Simulation summary

monoclinic In7AlP4As4 (Cm), selenium replacing phosphorus (site 2 of 4), 1 of 12 replaced
functional: DFT-r2SCAN
cell length a: 7.336 Å
lattice parameter b: 4.233 Å
cell length c: 27.62 Å
average of the 4 shortest interatomic distances from the doping site: 2.736 Å
relative change in volume per atom: 1.254 %

cubic ordered Hf0.5Zr0.5Zn2 (F-43m), yttrium replacing hafnium, 1 of 4 replaced
functional: r2SCAN-L
remark: doubtful: it includes the strain energy of another functional's geometry
ΔE_sub: -0.09 eV

tetragonal Sc2Cu2In(100) surface (P4/mbm), 14.3 Å slab
functional: SCAN+rVV10
remark: doubtful: it includes the strain energy of another functional's geometry
surface energy: 1.76 J/m²

orthorhombic RuNi5(001) surface (Pmmn), 10.0 Å slab
functional: DFT-PBEsol
work function: 4.61 eV